Computed values

With r2SCAN + T-matrix and Boltzmann transport, we obtain for a molybdenum-for-gallium substitution (MoGa) in GaN (charge +1, 2 unpaired electrons, no free-carrier scattering, 1e20 defects/cm³, averaged over directions) (remark: this method missed its lab check on dopants that give free carriers; the defect's scattering is probably a little low; leaves out scattering by the defect's spin or reorientation) a k_L (T = 200 K) of 209 W/m-K, a k_L (T = 400 K) of 110 W/m-K and a k_L (T = 600 K) of 77.3 W/m-K. Calculations on one impact of a neutral 15 eV Ar atom on adsorbate-free Ru(0001) (incident along the normal, aimed at a point 0.1 Å from the middle of the widest gap between the top atoms, on a line that passes 1.46 Å from Ru at the top and 1.58 Å from Ru at the top, slab at 0 K) with r2SCAN molecular dynamics (remark: one trajectory, not a mean) yield a kinetic energy of all atoms neither sputtered nor reflected at the end of the run (196 fs) of 5.49 eV, a ΔE_pot at end of run (196 fs) of 4.44 eV and a heat carried away to the surrounding material via damping during the entire 196 fs simulation of 0.72 eV. With r2SCAN with a full core hole, we obtain for an O atom (neighbours Zn at 1.91 Å (which has 4 O), Zn at 2.04 Å (4 O), In at 2.18 Å (6 O), In at 2.25 Å (5 O)) in a-InGaZnO4 (low density, 5.53 g/cc) (defect-free, quenched sample 1, 1 eV broadening, energy scale calibrated to ZnO's measured peak) (remark: such values missed their lab check; a learned potential made the glass) a photon energy of the 5th of 5 absorption maxima at the oxygen K edge of 546.0 eV. With ωB97X-D3(BJ), we obtain for gaseous NF3⁺ (doublet, cation of: nitrogen trifluoride) a Hirshfeld charge on N of 0.43 e, a net charge on each F atom from Hirshfeld population analysis of 0.19 e, a Hirshfeld N_α − N_β for the N atom of 0.55 and an integrated spin density on each F atom (Hirshfeld partitioning) of 0.15. Calculations on the aqueous cleavage of the Si-N bond of Si(NHSiH3)3-NH2 (a cluster model of silicon nitride) by water (helped by acetic acid) (3 further explicit waters, etchant at 1 mol/L, an alternative to the lowest path found, associative path) with ωB97M-V/C-PCM//B3LYP-D4 (remark: this method missed its lab check; ωB97M-V's Si-N barriers are far below those from measured etch rates) yield an activation free energy at 25 °C (largest rise from the reactants or any earlier minimum) of 52.4 kJ/mol. Calculations on the gas-phase dissociative ionization e⁻ + Si(NsBu2) → Si + NsBu2⁺ (rearranged) + 2 e⁻ with r2SCAN-D4//ωB97X-D3(BJ) (remark: not checked against measurements) yield a thermochemical threshold E_th(0 K) of 8.29 eV. With scalar-relativistic Hartree-Fock, we obtain for an isolated neutral Sc–Pb atom pair (lowest electronic state found, head-on collision, by centre-of-mass energy) (remark: not checked against measurements; lacks spin-orbit coupling, which matters here) a classical turning point at 1 eV of 2.321 Å, a classical turning point at 3 eV of 2.143 Å, a classical turning point at 10 eV of 1.834 Å, a classical turning point at 30 eV of 1.519 Å and a classical turning point at 100 eV of 1.180 Å. With transition-state theory on ωB97M-V//r2SCAN+rVV10, we obtain for the reaction H* + H* → H2(g) (recombinative desorption) at two bonded surface atoms (Al-H and N-H) on otherwise clean AlN(11-20) (1.07 nm² cell) (remark: r2SCAN+rVV10 missed its lab check on barriers) a log10 k (k in s⁻¹) at 1100 °C of 7.1, a log10 k (k in s⁻¹) at 1350 °C of 8.0 and a log10 k (k in s⁻¹) at 1600 °C of 8.7. With HSE06 ΔSCF on r2SCAN+rVV10 geometries, we obtain for an O atom (bonded to 2 H, and to Al of the surface; donating an H bond to O) of intact adsorbed H2O on amorphous Al2O3 with 7.2 OH per nm² (coverage 0.90 per nm²) (remark: not checked against measurements; one small patch, and a learned potential made the glass; the surface is metastable, as it has a lower form) an O 1s binding energy shift relative to O bonded to 2 H in gas-phase H2O of -1.70 eV. With B3LYP-D4/C-PCM, we obtain for Si–N bond cleavage in Si(NH2)3-N(CH3)SiH3 (a cluster model of SiCN) by OH⁻ in aqueous solution (3 further explicit waters, etchant at 1 mol/L, associative path) (remark: this method missed its lab check; ωB97M-V's Si-N barriers are far below those from measured etch rates) a ΔG at 25 °C from the lower to the upper of the two points defining the ωB97M-V barrier of 76.5 kJ/mol. Calculations on cyclo[CH(SiH3)CHCHCHCH] adsorbed on Co/Si-terminated CoSi(100) with RPBE//rev-vdW-DF2 (remark: the same calculation in rev-vdW-DF2 missed its lab check; some starts fell apart, so it may be short-lived) yield an adsorption energy E_ads (negative = bound) of -0.73 eV and an energy of formation from SiH4(g), CH4(g) and H2(g) of 5.95 eV. Calculations on a magnesium-for-boron substitution (MgB) in BN in F-43m (charge +1, 2 unpaired electrons, no free-carrier scattering, 1e20 defects/cm³) with HSE06 (partly with r2SCAN force constants) + T-matrix and Boltzmann transport (remark: the same calculation in r2SCAN missed its lab check on dopants that give free carriers; the defect's scattering is probably a little low; leaves out scattering by the defect's spin or reorientation; rough, as its spin state depends on the k-points) yield a phonon thermal conductivity at 300 K with defect-induced force-constant changes but no mass difference of 399 W/m-K. With harmonic transition-state theory on r2SCAN+rVV10//rev-vdW-DF2, we obtain for *WO2Br → *WO2 + *Br over W(110) (remark: the same calculation in rev-vdW-DF2 missed its lab check on barriers; an earlier saddle may be higher) a 200 °C forward rate constant, log10(k/s⁻¹) of 8.9, a 300 °C forward rate constant, log10(k/s⁻¹) of 9.5, a 400 °C forward rate constant, log10(k/s⁻¹) of 9.9 and a log10 of the backward rate constant in site⁻¹ s⁻¹ at 300 °C and unit coverages of 3.8. Calculations on the reaction OH* + aniline → NHPh* + H2O on amorphous SiO2 with 4.1 OH per nm² (1.45 nm² cell) with HSE06-D3(BJ)//r2SCAN+rVV10 (remark: r2SCAN+rVV10 missed its lab check on barriers; one patch of a glass that a learned potential made; the slab has a lower form) yield an activation energy from the adsorbed state of 1.90 eV and an apparent activation energy relative to the separated reactants of 0.73 eV. Calculations on the initial uptake of tricarbonyl(trimethylenemethane)ruthenium after the inhibitor CF3COOH (100 Pa; a full layer wherever it stays) on clean TiN(100) versus NH2/NH-terminated amorphous Si3N4 (4.3 and 4.3 nm⁻², respectively) (precursor at 10 Pa) with transition-state theory on rev-vdW-DF2//r2SCAN+rVV10 (no better than guessing on published processes) (remark: this method missed its lab check on sticking probabilities; first steps on ideal surfaces, not a film's selectivity; one patch of a glass that a learned potential made; the slab has a lower form; this approach missed its lab check on selectivity; uptake on Si3N4 is rough; uptake on TiN(100) may be too low) yield an orders of magnitude in uptake-rate ratio, TiN(100) over Si3N4, at 150 °C of -56.0, an orders of magnitude in uptake-rate ratio, TiN(100) over Si3N4, at 250 °C of -45.7 and an orders of magnitude in uptake-rate ratio, TiN(100) over Si3N4, at 350 °C of -38.7. With TASK, we obtain for an O vacancy with added H near the interface of amorphous SiO2 on amorphous InGaZnO4 (model 2) (3.2 Å into the amorphous InGaZnO4 from interface 1) (remark: one site in one model; the glass itself may hold the carrier; the passivant doesn't stay bonded at the defect; includes a wider rearrangement of the stack; an unsure charge correction; the same calculation in HSE06 missed its lab check) an ε(+3/+1) − E_VBM, a-InGaZnO4 of 1.88 eV.